{"compound": "ordered In1.5Ga0.5NAs", "space_group": "R3m, no. 160", "method": "SevenNet-l3i5 (machine-learned potential)", "arithmetic mean of the Voigt and Reuss shear moduli [GPa]": 21.23, "E_VRH [GPa]": 58.13, "elastic constant C11 [GPa]": 99.44, "elastic constant C12 [GPa]": 60.16, "elastic constant C13 [GPa]": 52.37, "elastic constant C33 [GPa]": 142.5}
{"compound": "B1 InN", "method": "WC", "arithmetic mean of the Voigt and Reuss shear moduli [GPa]": 101.9, "E_VRH [GPa]": 254.0, "elastic constant C11 [GPa]": 271.6, "elastic constant C12 [GPa]": 114.0, "elastic constant C44 [GPa]": 121.1, "ν (Hill average)": 0.246}
{"compound": "WVO4", "space_group": "Cmmm, no. 65", "method": "MACE-MPA-0 (machine-learned potential)", "remark": "not the ground state; doubtful: it relaxed to a cell whose proportions differ from the given one's by over 8%", "arithmetic mean of the Voigt and Reuss shear moduli [GPa]": 75.18, "E_VRH [GPa]": 198.8, "ν (Hill average)": 0.322, "longitudinal sound velocity v_l (polycrystalline) [km s⁻¹]": 6.324, "S-wave velocity of the polycrystalline material [km s⁻¹]": 3.240, "Debye temperature derived from elastic moduli [K]": 478.1}
{"compound": "B3AlP3As", "space_group": "P3m1, no. 156", "method": "GGA-PBEsol", "arithmetic mean of the Voigt and Reuss shear moduli [GPa]": 90.86, "E_VRH [GPa]": 219.5, "elastic constant C11 [GPa]": 243.6, "elastic constant C12 [GPa]": 58.01, "elastic constant C13 [GPa]": 45.44, "elastic constant C33 [GPa]": 352.4}
{"compound": "In3P2As", "space_group": "I-4m2, no. 119", "method": "DFT-LDA", "arithmetic mean of the Voigt and Reuss shear moduli [GPa]": 31.83, "E_VRH [GPa]": 82.45, "elastic constant C11 [GPa]": 116.7, "elastic constant C12 [GPa]": 31.16, "elastic constant C13 [GPa]": 53.31}
{"compound": "Mg3Cd2O5", "space_group": "Immm", "method": "GGA-PBE", "arithmetic mean of the Voigt and Reuss shear moduli [GPa]": 71.15, "E_VRH [GPa]": 182.0}
{"compound": "Li2GeMoSe6", "space_group": "R-3", "method": "PET-MAD-S 1.6 (machine-learned potential)", "arithmetic mean of the Voigt and Reuss shear moduli [GPa]": 19.97, "E_VRH [GPa]": 52.53, "elastic constant C11 [GPa]": 74.26, "elastic constant C12 [GPa]": 22.71, "elastic constant C13 [GPa]": 37.12, "elastic constant C33 [GPa]": 92.76}
{"compound": "NaLaS2", "space_group": "R-3m, no. 166", "system": "at 4.5 GPa", "method": "PBE+D3", "arithmetic mean of the Voigt and Reuss shear moduli [GPa]": 32.48, "E_VRH [GPa]": 82.85, "elastic constant C11 [GPa]": 120.0, "elastic constant C12 [GPa]": 41.80, "elastic constant C13 [GPa]": 43.56}
{"compound": "HgInGaTe4", "space_group": "I-4, no. 82", "method": "PET-OMAD-S (machine-learned potential)", "arithmetic mean of the Voigt and Reuss shear moduli [GPa]": 13.50, "E_VRH [GPa]": 34.43, "elastic constant C11 [GPa]": 35.89, "elastic constant C12 [GPa]": 14.68, "elastic constant C13 [GPa]": 23.05, "elastic constant C33 [GPa]": 40.82}
{"compound": "Pb3C2Ge", "space_group": "I-4m2, no. 119", "method": "PET-MAD-S 1.6 (machine-learned potential)", "arithmetic mean of the Voigt and Reuss shear moduli [GPa]": 28.08, "E_VRH [GPa]": 73.28, "elastic constant C11 [GPa]": 100.8, "elastic constant C12 [GPa]": 38.52, "elastic constant C13 [GPa]": 49.14, "elastic constant C33 [GPa]": 88.02}
{"compound": "GeSi11", "space_group": "Pmm2", "method": "MACE-MPA-0 (machine-learned potential)", "arithmetic mean of the Voigt and Reuss shear moduli [GPa]": 48.17, "E_VRH [GPa]": 121.5, "ν (Hill average)": 0.261, "Vickers hardness H_V from an empirical formula [GPa]": 7.274, "longitudinal sound velocity v_l (polycrystalline) [km s⁻¹]": 7.632, "S-wave velocity of the polycrystalline material [km s⁻¹]": 4.341}
{"compound": "half-Heusler ZrCoAs", "method": "MACE-MPA-0 (machine-learned potential)", "arithmetic mean of the Voigt and Reuss shear moduli [GPa]": 86.37, "E_VRH [GPa]": 225.5, "elastic constant C11 [GPa]": 309.0, "elastic constant C12 [GPa]": 135.7, "elastic constant C44 [GPa]": 86.19, "ν (Hill average)": 0.306}
{"compound": "GaB3P4", "space_group": "Amm2, no. 38", "system": "Ima2 order", "method": "PET-OMat-S (machine-learned potential)", "arithmetic mean of the Voigt and Reuss shear moduli [GPa]": 93.86, "E_VRH [GPa]": 225.1, "highest Γ-point phonon frequency of the simulation cell [cm-1]": 729.2, "energy difference ΔE with respect to the P-43m ordered configuration [meV per atom]": 4.381}
{"compound": "TaP", "space_group": "I41md, no. 109", "method": "GGA-PBE", "arithmetic mean of the Voigt and Reuss shear moduli [GPa]": 120.8, "E_VRH [GPa]": 302.9, "elastic constant C11 [GPa]": 356.8, "elastic constant C12 [GPa]": 161.5, "elastic constant C13 [GPa]": 132.2, "elastic constant C33 [GPa]": 294.6}
{"compound": "cubic SrHfO3", "space_group": "Pm-3m", "method": "SevenNet-0 (machine-learned potential)", "arithmetic mean of the Voigt and Reuss shear moduli [GPa]": 96.44, "E_VRH [GPa]": 242.8, "elastic constant C11 [GPa]": 337.0, "elastic constant C12 [GPa]": 83.20, "elastic constant C44 [GPa]": 80.17, "ν (Hill average)": 0.259, "measured": "SrHfO3 (orthorhombic perovskite, Pnma): shear modulus 87.9 GPa (ceramic, 298 K, 91% dense, ultrasonic pulse-echo); SrHfO3 (perovskite, Pnma): Young's modulus 220 GPa (polycrystal, 91% dense)"}
{"compound": "Ni2HgSn", "space_group": "P-6m2, no. 187", "method": "PET-OMat-S (machine-learned potential)", "arithmetic mean of the Voigt and Reuss shear moduli [GPa]": 45.21, "E_VRH [GPa]": 118.9, "elastic constant C11 [GPa]": 159.2, "elastic constant C12 [GPa]": 85.42, "elastic constant C13 [GPa]": 69.33, "elastic constant C33 [GPa]": 199.3}